DFT results

HCOOH* → HCO* + OH* on CH2CHCHCH2-precovered Ru(0001) (2.0 CH2CHCHCH2/nm²), slab area 1.02 × 10⁻¹⁴ cm² per cell | harmonic transition-state theory on optB88-vdW//rev-vdW-DF2 (remark: the same calculation in rev-vdW-DF2 missed its lab check on clean surfaces' barriers) | log10 of the forward rate constant in s⁻¹ (200 °C) 8.9 | log10 of the forward rate constant in s⁻¹ (300 °C) 9.5 | log10 of the forward rate constant in s⁻¹ (400 °C) 10.0
reaction Rh(Cp)* → Rh(cyclo[CCHCHCHCH])* + H* on Al/Rh-terminated RhAl(110) precovered with 2.0 Al(CH3) per nm², slab area 1.01 × 10⁻¹⁴ cm² per cell | harmonic transition-state theory on RPBE//rev-vdW-DF2 | log10 of the forward rate constant in s⁻¹ (200 °C) 0.1 | log10 of the forward rate constant in s⁻¹ (300 °C) 2.3 | log10 of the forward rate constant in s⁻¹ (400 °C) 3.9
the reaction AlCl* + H* → Al* + HCl* on Al/Cu-terminated η2-CuAl(001) (axes b < c < a) | harmonic transition-state theory on r2SCAN+rVV10//rev-vdW-DF2 (remark: the same calculation in rev-vdW-DF2 missed its lab check on barriers) | log10 of the forward rate constant in s⁻¹ (200 °C, per site at unit coverages) -6.2 | log10 of the forward rate constant in s⁻¹ (300 °C, per site at unit coverages) -2.7 | log10 of the forward rate constant in s⁻¹ (400 °C, per site at unit coverages) -0.4 | log10 of the backward rate constant in s⁻¹ (300 °C, per site at unit coverages) 10.7
dissociation of adsorbed SiH3Cl into adsorbed SiH2Cl and adsorbed H on the Si-terminated (011) surface of PtSi (b < a < c setting) precovered with 15.8 Si per nm², slab area 1.58 × 10⁻¹⁴ cm² per cell | harmonic transition-state theory on optB88-vdW//rev-vdW-DF2 (remark: the same calculation in rev-vdW-DF2 missed its lab check on clean surfaces' barriers; the search may have missed a lower arrangement of the layer) | log10 of the forward rate constant in s⁻¹ (200 °C) 5.7 | log10 of the forward rate constant in s⁻¹ (300 °C) 6.7 | log10 of the forward rate constant in s⁻¹ (400 °C) 7.4 | log10 of the reaction probability per collision from the gas (300 °C) -4.6
the reaction Hf(N(CH3)2)* + H* → Hf* + HN(CH3)2* on Hf/N-terminated HfN(100) | harmonic transition-state theory on r2SCAN+rVV10//rev-vdW-DF2 (remark: the same calculation in rev-vdW-DF2 missed its lab check on barriers; the saddle is only one stage's, and another may be higher; DFT didn't follow the whole path) | log10 of the forward rate constant in s⁻¹ (200 °C, per site at unit coverages) -11.5 | log10 of the forward rate constant in s⁻¹ (300 °C, per site at unit coverages) -7.2 | log10 of the forward rate constant in s⁻¹ (400 °C, per site at unit coverages) -4.2 | log10 of the backward rate constant in s⁻¹ (300 °C, per site at unit coverages) 8.3
reaction Ir(C2H4)2(acac)* → Ir(CH3C(O)CC(CH3)O)(C2H4)2* + H* on Ir(111) precovered with 11.2 Al per nm², 1.61 nm² cell, acac: acetylacetonate | harmonic transition-state theory on r2SCAN+rVV10//rev-vdW-DF2 (remark: the same calculation in rev-vdW-DF2 missed its lab check on clean surfaces' barriers; the surface itself rearranges; an adsorbed state may be short-lived; the barrier may be too high, as the path starts above the reactants' lowest state; the search may have missed a lower arrangement of the layer; may be too fast, as any rise to the separated fragments isn't counted) | log10 of the forward rate constant in s⁻¹ (200 °C) -4.3 | log10 of the forward rate constant in s⁻¹ (300 °C) -1.0 | log10 of the forward rate constant in s⁻¹ (400 °C) 1.3
bond scission of adsorbed CHCHCHCHCCHCH that gives CHCHCCHCHCHC* and H* on rhodium (100) | harmonic transition-state theory on rev-vdW-DF2 (remark: this method missed its lab check on barriers) | log10 of the forward rate constant in s⁻¹ (200 °C) 9.3 | log10 of the forward rate constant in s⁻¹ (300 °C) 10.1 | log10 of the forward rate constant in s⁻¹ (400 °C) 10.7 | log10 of the backward rate constant in s⁻¹ (300 °C, per site at unit coverages) 6.7
the reaction SiI2N(CH3)2* → N(CH3)2* + SiI2* on Si/Ti-terminated C54-TiSi2(131) (axes a < b < c) | harmonic transition-state theory on optB88-vdW//rev-vdW-DF2 (remark: the same calculation in rev-vdW-DF2 missed its lab check on barriers; an adsorbate has partly split; further bonds break past the saddle) | log10 of the forward rate constant in s⁻¹ (200 °C) 7.3 | log10 of the forward rate constant in s⁻¹ (300 °C) 8.5 | log10 of the forward rate constant in s⁻¹ (400 °C) 9.3
reaction Si3H8* → SiH3SiH2* + SiH3* on Ni-terminated δ-Ni2Si(100) (axes b < a < c) precovered with 13.4 Si per nm², slab area 1.05 × 10⁻¹⁴ cm² per cell | harmonic transition-state theory on r2SCAN+rVV10//rev-vdW-DF2 (remark: the same calculation in rev-vdW-DF2 missed its lab check on clean surfaces' barriers; the surface itself rearranges) | log10 of the forward rate constant in s⁻¹ (200 °C) 6.8 | log10 of the forward rate constant in s⁻¹ (300 °C) 7.6 | log10 of the forward rate constant in s⁻¹ (400 °C) 8.3 | log10 of the backward rate constant in s⁻¹ (300 °C, per site at unit coverages) -9.7 | log10 of the reaction probability per collision from the gas (300 °C) -4.0
dissociation of adsorbed Mo((CH3)3CN)2Cl2 into Mo((CH3)3CN)2Cl* plus Cl* on molybdenum ((110) facet) preloaded with 11.4 H per square nanometre, slab area 1.75 × 10⁻¹⁴ cm² per cell | harmonic transition-state theory on RPBE//rev-vdW-DF2 (remark: the barrier may be too high, as the path starts above the reactants' lowest state; may be too fast, as any rise to the separated fragments isn't counted) | log10 of the forward rate constant in s⁻¹ (200 °C) 6.3 | log10 of the forward rate constant in s⁻¹ (300 °C) 7.4 | log10 of the forward rate constant in s⁻¹ (400 °C) 8.2 | log10 of the reaction probability per collision from the gas (300 °C, if the layer doesn't block it) -6.3
reaction Ru(acac)2(CO)2* → Ru(acac)(CO)2* + acac* on Al-terminated RuAl(100), acac: acetylacetonate | harmonic transition-state theory on optB88-vdW//rev-vdW-DF2 (remark: the same calculation in rev-vdW-DF2 missed its lab check on barriers; the barrier may be far too high, as the path may not begin at the reactant's lowest pose) | log10 of the forward rate constant in s⁻¹ (200 °C) 2.0 | log10 of the forward rate constant in s⁻¹ (300 °C) 3.9 | log10 of the forward rate constant in s⁻¹ (400 °C) 5.3
ScI3* dissociation to ScI2* and I* on the Al/Sc-terminated Al3Sc(111) surface at a preadsorbed Al coverage of 16.4 nm⁻², slab area 1.16 × 10⁻¹⁴ cm² per cell | harmonic transition-state theory on rev-vdW-DF2 (remark: this method missed its lab check on clean surfaces' barriers; the surface itself rearranges; the barrier may be too high, as the path starts above the reactants' lowest state; the saddle has no imaginary mode on a rigid slab; the saddle is mainly another motion than the bond's breaking; may be too fast, as any rise to the separated fragments isn't counted) | log10 of the forward rate constant in s⁻¹ (200 °C) 3.6 | log10 of the forward rate constant in s⁻¹ (300 °C) 5.1 | log10 of the forward rate constant in s⁻¹ (400 °C) 6.2
reaction Al(Me-amd)(C2H5)2* → Al(Me-amd)(C2H5)* + C2H5* on Al/Cu-terminated θ-CuAl2(101), Me-amd: N,N'-dimethylacetamidinate | harmonic transition-state theory on optB88-vdW//rev-vdW-DF2 (remark: the same calculation in rev-vdW-DF2 missed its lab check on barriers) | log10 of the forward rate constant in s⁻¹ (200 °C) 8.9 | log10 of the forward rate constant in s⁻¹ (300 °C) 9.5 | log10 of the forward rate constant in s⁻¹ (400 °C) 10.0 | log10 of the backward rate constant in s⁻¹ (300 °C, per site at unit coverages) 6.9 | log10 of the reaction probability per collision from the gas (300 °C) 0.0
the reaction CHC* → CH* + C* on Si/Ti-terminated Ti5Si3(0001) | harmonic transition-state theory on rev-vdW-DF2 (remark: this method missed its lab check on barriers; the program warned about an electronic state) | log10 of the forward rate constant in s⁻¹ (200 °C) -6.7 | log10 of the forward rate constant in s⁻¹ (300 °C) -3.1 | log10 of the forward rate constant in s⁻¹ (400 °C) -0.6
SiH3CH3_ad → CH3_ad + SiH3_ad on F-precovered Mo3Si(110) (Si-term., 17.7 F_ad/nm²), slab area 1.35 × 10⁻¹⁴ cm² per cell | harmonic transition-state theory on r2SCAN+rVV10//rev-vdW-DF2 (remark: the same calculation in rev-vdW-DF2 missed its lab check on clean surfaces' barriers; the surface itself rearranges; the layer rearranges into a higher form than its reference, and a lower one may exist; only an estimate, as no saddle converged) | log10 of the forward rate constant in s⁻¹ (200 °C) -40.1 | log10 of the forward rate constant in s⁻¹ (300 °C) -31.4 | log10 of the forward rate constant in s⁻¹ (400 °C) -25.2 | log10 of the backward rate constant in s⁻¹ (300 °C, per site at unit coverages) -0.8 | log10 of the reaction probability per collision from the gas (300 °C, if the layer doesn't block it) -44.1
formation of SiH2* and I* from adsorbed SiH2I on (010)-oriented ScSi with Sc/Si surface termination (Miller indices for c < a < b) | harmonic transition-state theory on rev-vdW-DF2 (remark: this method missed its lab check on barriers; a bond is so stretched that an adsorbate may be little more than its pieces) | log10 of the forward rate constant in s⁻¹ (200 °C) 11.5 | log10 of the forward rate constant in s⁻¹ (300 °C) 11.8 | log10 of the forward rate constant in s⁻¹ (400 °C) 12.0
reaction TaH(NH3)Cp2* → TaH(NH2)Cp2* + H* on N-terminated ε-TaN(10-11) | harmonic transition-state theory on optB88-vdW//rev-vdW-DF2 (remark: the same calculation in rev-vdW-DF2 missed its lab check on barriers; an adsorbate's ring lies on the surface, and has nearly left its metal) | log10 of the forward rate constant in s⁻¹ (200 °C) 7.8 | log10 of the forward rate constant in s⁻¹ (300 °C) 8.6 | log10 of the forward rate constant in s⁻¹ (400 °C) 9.2 | log10 of the backward rate constant in s⁻¹ (300 °C, per site at unit coverages) -5.4
reaction Ni(tmeda)* → Ni* + tmeda* on Al-terminated Ni2Al3(10-11), tmeda: tetramethylethylenediamine | harmonic transition-state theory on RPBE//rev-vdW-DF2 (remark: the surface itself rearranges) | log10 of the forward rate constant in s⁻¹ (200 °C) -2.7 | log10 of the forward rate constant in s⁻¹ (300 °C) -0.1 | log10 of the forward rate constant in s⁻¹ (400 °C) 1.8 | log10 of the backward rate constant in s⁻¹ (300 °C, per site at unit coverages) 3.6
the reaction SiH3CH3* → CH3* + SiH3* on Si-terminated CoSi2(111) precovered with 4.0 (Cp) per nm², 1.49 nm² cell | harmonic transition-state theory on rev-vdW-DF2 (remark: this method missed its lab check on clean surfaces' barriers; the layer has a lower arrangement that the search missed; the barrier may be too high, as the path starts above the reactants' lowest state; a structure isn't fully relaxed; the barrier may be too low, as DFT didn't follow the whole path) | log10 of the forward rate constant in s⁻¹ (200 °C) -14.4 | log10 of the forward rate constant in s⁻¹ (300 °C) -9.5 | log10 of the forward rate constant in s⁻¹ (400 °C) -6.0 | log10 of the reaction probability per collision from the gas (300 °C, if the layer doesn't block it) -22.0
SiHCl3* → SiCl3* + H* over Si-terminated tetragonal MoSi2(112) in the presence of 1.8 C6H6 per nm², slab area 1.65 × 10⁻¹⁴ cm² per cell | harmonic transition-state theory on r2SCAN+rVV10//rev-vdW-DF2 (remark: the same calculation in rev-vdW-DF2 missed its lab check on clean surfaces' barriers; only an estimate, as no saddle converged; may be too fast, as any rise to the separated fragments isn't counted) | log10 of the forward rate constant in s⁻¹ (200 °C) 6.5 | log10 of the forward rate constant in s⁻¹ (300 °C) 7.5 | log10 of the forward rate constant in s⁻¹ (400 °C) 8.2
reaction Zr(CH3CH(CH2)CH3)I3* + H* → ZrI3* + CH3CH(CH3)CH3* on Al-terminated D023-ZrAl3(110) | harmonic transition-state theory on rev-vdW-DF2 (remark: this method missed its lab check on barriers) | log10 of the forward rate constant in s⁻¹ (200 °C, per site at unit coverages) 5.7 | log10 of the forward rate constant in s⁻¹ (300 °C, per site at unit coverages) 7.0 | log10 of the forward rate constant in s⁻¹ (400 °C, per site at unit coverages) 8.0 | log10 of the backward rate constant in s⁻¹ (300 °C, per site at unit coverages) 5.8
reaction dmap* → CH3N(CH3)CH2C(CH3)O* + H* on Ni/Si-terminated NiSi(111) precovered with 10.4 O per nm², 1.16 nm² cell, dmap: 1-dimethylamino-2-propoxide | harmonic transition-state theory on optB88-vdW//rev-vdW-DF2 (remark: the same calculation in rev-vdW-DF2 missed its lab check on clean surfaces' barriers; the surface itself rearranges; the layer rearranges into a lower form than its reference; the layer has a lower arrangement that the search missed; counts from the reactant's rearranged layer; the search may have missed a lower arrangement of the layer; may include a further rebuilding of the surface) | log10 of the forward rate constant in s⁻¹ (200 °C) -4.7 | log10 of the forward rate constant in s⁻¹ (300 °C) -1.5 | log10 of the forward rate constant in s⁻¹ (400 °C) 0.7
*C2H2 → *CHC + *H on NiAl(100) (Al-terminated) | harmonic transition-state theory on RPBE//rev-vdW-DF2 | log10 of the forward rate constant in s⁻¹ (200 °C) -2.1 | log10 of the forward rate constant in s⁻¹ (300 °C) 0.6 | log10 of the forward rate constant in s⁻¹ (400 °C) 2.5 | log10 of the backward rate constant in s⁻¹ (300 °C, per site at unit coverages) 4.9 | log10 of the reaction probability per collision from the gas (300 °C) 0.0
reaction AlH3(N(CH3)3)* → AlH2(N(CH3)3)* + H* on Al-terminated γ-TiAl(110) precovered with 17.5 Al per nm², slab area 1.37 × 10⁻¹⁴ cm² per cell | harmonic transition-state theory on optB88-vdW//rev-vdW-DF2 (remark: the same calculation in rev-vdW-DF2 missed its lab check on clean surfaces' barriers; may be too fast, as any rise to the separated fragments isn't counted) | log10 of the forward rate constant in s⁻¹ (200 °C) 9.8 | log10 of the forward rate constant in s⁻¹ (300 °C) 10.5 | log10 of the forward rate constant in s⁻¹ (400 °C) 11.0 | log10 of the reaction probability per collision from the gas (300 °C) 0.0
the reaction SiI4* → SiI3* + I* on Si-terminated Mo5Si3(110) | harmonic transition-state theory on r2SCAN+rVV10//rev-vdW-DF2 (remark: the same calculation in rev-vdW-DF2 missed its lab check on barriers; the barrier may be too low, as DFT didn't follow the whole path; it probably has a faster way to split) | log10 of the forward rate constant in s⁻¹ (200 °C) 8.6 | log10 of the forward rate constant in s⁻¹ (300 °C) 9.3 | log10 of the forward rate constant in s⁻¹ (400 °C) 9.8 | log10 of the backward rate constant in s⁻¹ (300 °C, per site at unit coverages) 4.6 | log10 of the reaction probability per collision from the gas (300 °C) 0.0
reaction Hf(N(CH3)2)4* + H* → Hf(N(CH3)2)3* + HN(CH3)2* on Si-terminated HfSi(210) (axes b < c < a) | harmonic transition-state theory on optB88-vdW//rev-vdW-DF2 (remark: the same calculation in rev-vdW-DF2 missed its lab check on barriers; the saddle is only one stage's, and another may be higher; DFT didn't follow the whole path) | log10 of the forward rate constant in s⁻¹ (200 °C, per site at unit coverages) 1.7 | log10 of the forward rate constant in s⁻¹ (300 °C, per site at unit coverages) 3.7 | log10 of the forward rate constant in s⁻¹ (400 °C, per site at unit coverages) 5.1 | log10 of the backward rate constant in s⁻¹ (300 °C, per site at unit coverages) -4.4
loss of SiH3 from adsorbed SiH3CH3, giving CH3* and SiH3*, on Si-terminated NiSi2(111) already carrying 1.7 PF3 per nm², slab area 1.15 × 10⁻¹⁴ cm² per cell | harmonic transition-state theory on optB88-vdW//rev-vdW-DF2 (remark: the same calculation in rev-vdW-DF2 missed its lab check on clean surfaces' barriers) | log10 of the forward rate constant in s⁻¹ (200 °C) -6.3 | log10 of the forward rate constant in s⁻¹ (300 °C) -3.3 | log10 of the forward rate constant in s⁻¹ (400 °C) -1.1 | log10 of the reaction probability per collision from the gas (300 °C, if the layer doesn't block it) -14.4
dissociation of adsorbed Al(hfac)(CH3)2 into adsorbed Al(CH3)2 and adsorbed hfac on Cu(111), hfac: hexafluoroacetylacetonate | harmonic transition-state theory on optB88-vdW//rev-vdW-DF2 (remark: the same calculation in rev-vdW-DF2 missed its lab check on barriers; only an estimate, as no saddle converged) | log10 of the forward rate constant in s⁻¹ (200 °C) -4.9 | log10 of the forward rate constant in s⁻¹ (300 °C) -1.9 | log10 of the forward rate constant in s⁻¹ (400 °C) 0.2 | log10 of the backward rate constant in s⁻¹ (300 °C, per site at unit coverages) 8.1 | log10 of the reaction probability per collision from the gas (300 °C) -12.6
the reaction Si3H8* → SiH3SiHSiH3* + H* on Co/Si-terminated CoSi(100) precovered with 13.7 Si per nm², 1.17 nm² cell | harmonic transition-state theory on RPBE//rev-vdW-DF2 (remark: the reactant is unbound in this method, so this means little) | log10 of the forward rate constant in s⁻¹ (200 °C) 7.0 | log10 of the forward rate constant in s⁻¹ (300 °C) 7.9 | log10 of the forward rate constant in s⁻¹ (400 °C) 8.6
the reaction PtI2* → PtI* + I* on Pt(111) | harmonic transition-state theory on rev-vdW-DF2 (remark: this method missed its lab check on barriers) | log10 of the forward rate constant in s⁻¹ (200 °C) 9.4 | log10 of the forward rate constant in s⁻¹ (300 °C) 9.9 | log10 of the forward rate constant in s⁻¹ (400 °C) 10.3 | log10 of the backward rate constant in s⁻¹ (300 °C, per site at unit coverages) 10.0